At the r2SCAN+rVV10 level, the etch reaction MgF2(s) + TMEDA(g) → MgF2(TMEDA)(g) (TMEDA = tetramethylethylenediamine) of crystalline MgF₂ [P42/mnm] shows a net reaction energy per atom removed of 2.07 eV.
According to r2SCAN+rVV10, a shorted capacitor of wurtzite Al0.67Sc0.33N (0001) between Pt(111) electrodes (8 cation planes thick, ordered alloy with zigzag chains of the rarer cation, fcc Pt strained to fit the film, abrupt single-domain model, with Al in place of all the outermost cations at its top interface, polarized toward the top interface, at the interface that the polarization points away from) (remark: not checked against measurements) has an areal density of N(film)–Pt(electrode) contacts of 10.9 per nm², a shortest N(film)–Pt(electrode) distance of 2.09 Å, a ⟨d⟩ of N(film)–Pt(electrode) contacts of 2.12 Å, an areal density of Sc(film)–Pt(electrode) contacts of 14.5 per nm², a shortest Sc(film)–Pt(electrode) distance of 2.66 Å and a ⟨d⟩ of Sc(film)–Pt(electrode) contacts of 3.32 Å.
According to RPBE//rev-vdW-DF2, atomic H adsorbed on Al/Sc-terminated Al3Sc(111) precovered with 16.4 Al per nm² (1.16 nm² cell) (remark: the same calculation in rev-vdW-DF2 missed its lab check on clean surfaces; the surface itself rearranges) has a H₂(g)-referenced formation energy of -0.27 eV and a weakening of adsorption relative to the clean surface (positive if weaker) of 0.04 eV.
According to B3LYP-D4/C-PCM, the first intermediate in the aqueous cleavage of the Si-N bond of Si(NH2)2-NH in the ring Si(NH2)2NH(SiH2NH)3 (a cluster model of silicon nitride) by HF (3 further explicit waters, etchant at 1 mol/L, associative path; at this point: adduct) has an interatomic distance r(Si-N) for the bond to the departing group of 1.735 Å, an interatomic distance between Si and F in the new bond of 1.754 Å and a new bond–leaving group bond angle of 89 degrees.
According to rev-vdW-DF2 with HSE06 band edges, Be-site P in wurtzite beryllium oxide (with the pure elements as reservoirs) (remark: not checked against measurements) has a midgap formation energy of 9.20 eV and a thermodynamically stable charge state at EF = E_VBM + Eg/2 of 1 e.
At the PBE0-D3(BJ)//ωB97X-D3(BJ) level, the gas-phase bond fission of CrI₂ yielding CrI + I (remark: not checked against measurements) shows a bond cleavage energy at 0 K of 2.44 eV.
According to HSE06, an O–C defect pair (O_N–C_Si) in beta-silicon nitride (in its lowest form at each charge) (remark: not checked against measurements) has a lowest principal value of the force dipole tensor at defect charge q = -1, Fermi level at the top of the valence band (positive when it dilates the crystal) of -12.3 eV, a middle eigenvalue of the elastic dipole tensor, charge state -1, EF at the valence band maximum (positive for lattice expansion) of -7.8 eV and a largest eigenvalue of the defect force-dipole tensor at charge -1, with the Fermi level at the valence band edge (positive when the defect expands the lattice) of 3.1 eV.
At the r2SCAN-D4//ωB97X-D3(BJ) level, gaseous InHF2 (name: difluorohydridoindium) (remark: not checked against measurements) shows a vertical ionization potential of 12.03 eV, an adiabatic ionization energy (AIE) including structural rearrangement of the cation of 8.86 eV, a VEA of 0.37 eV, an adiabatic electron affinity of 1.61 eV and a vertical detachment energy (VDE) of the anion of 2.59 eV.
According to transition-state theory on RPBE//r2SCAN+rVV10, the etch step (*O)SiF3 + PF5(g) → *OPF4 + SiF4(g) (PF5 breaking the last Si-O back bond; once the site has reacted with 2 HF) on α-cristobalite SiO₂(101) slab terminated by 4.9 single Si–OH groups per nm² of surface (1.63 nm² cell) (remark: r2SCAN+rVV10 missed its lab check on barriers) has a log₁₀[r(1 Torr, 25 °C)/s⁻¹] for reaction from the gas phase (r per free site) of -63.0, a log₁₀[r(1 Torr, 250 °C)/s⁻¹] for reaction from the gas phase (r per free site) of -36.9 and a log₁₀[r(1 Torr, 600 °C)/s⁻¹] for reaction from the gas phase (r per free site) of -22.8.
At the r2SCAN+rVV10 level, AlMe2(OiPr) adsorbed on bare bixbyite In2O3(111) (coverage 0.56 per nm², intact) (remark: at best metastable, as a reacted form is lower in r2SCAN+rVV10) shows an energy cost of deforming the surface to its adsorbed geometry of 0.36 eV, a ΔE_def of the adsorbate of 1.01 eV, an adsorbate-surface interaction energy E_int at the adsorbed geometry of -4.64 eV and an Ec^nl contribution to E_ads of -0.55 eV.
According to r2SCAN, a Ga atom (bonded to 4 O; 3.91 Å from the defect) at an O vacancy holding one H (charge +1; as H on metal; the missing O was bonded to 1 In, 1 Ga and 2 Zn; nearest metals Ga at 1.7 Å, In at 2.2 Å, Zn at 2.9 Å, Zn at 3.0 Å and Zn at 3.0 Å) in a-In–Ga–Zn–O with cation ratio In:Ga:Zn = 3:1:2 (remark: such values missed their lab check; a learned potential made the glass; includes a lasting rearrangement of the glass) has a nuclear quadrupole coupling constant C_Q of ⁷¹Ga of 15.9 MHz and an asymmetry ηQ of the quadrupole coupling tensor of 0.42.
At the r2SCAN level, rock salt scandium monoselenide [No. 225] (r2SCAN structure) (remark: the lattice has imaginary phonons at 295 K in one or more functionals) shows a vF (Fermi-surface average) of 7.05 ×10⁵ m/s.
At the ωB97M-V//ωB97X-D3(BJ) level, the gas-phase dissociative ionization e⁻ + Pd(allyl)(OH) → Pd(OH) + allyl⁺ + 2 e⁻ (remark: not checked against measurements; unsure, as CCSD(T) disagrees) shows a thermochemical threshold at 0 K of 10.52 eV.
At the rev-vdW-DF2 on r2SCAN+rVV10 geometries level, one Ar atom in hydrogenated amorphous silicon, with 10% H (modelled as H12Si108) (remark: not checked against measurements; a learned potential made the glass) shows a median of ETS − E_gas for permeation over 5 cells (TS: highest point of the easiest path through the glass, gas: free-gas reference state) of 3.82 eV and a median diffusion barrier over 5 cells (highest point on the lowest-barrier path through the glass, relative to the lowest-energy site) of 4.04 eV.
At the transition-state theory on rev-vdW-DF2//r2SCAN+rVV10 level, H2O adsorbed on a full inhibitor layer of (dimethylamino)trimethylsilane (bound by SiMe3(NMe2) + H* → SiC3H9* + C2H7N; 2.7 per nm²) on Mo native oxide, modeled as a-MoO₃ with 4.1 OH/nm² (1.46 nm² cell, gas at 10 Pa) (remark: r2SCAN+rVV10 missed its lab check on layers' densities and losses; one patch of a glass that a learned potential made) shows a log10 of the equilibrium fractional coverage by the intact molecule at 250 °C, ignoring reactions of -8.8.
At the B2GP-PLYP-D3(BJ)//ωB97X-D3(BJ) level, the gas-phase bond fission of SiF₂(NCO) yielding SiF(NCO) + F (remark: not checked against measurements) shows a bond cleavage energy at 0 K of 4.67 eV.